Formula  Symmetry  Case  Functional  Remark  Highest spin magnetic moment among all atomic sites [μB]
AuSb₂U  P4/nmm, #129  +3% biaxial strain in the (001) plane  HSEsol  doubtful: the result may have an error that comes from the set-up or the analysis  2.266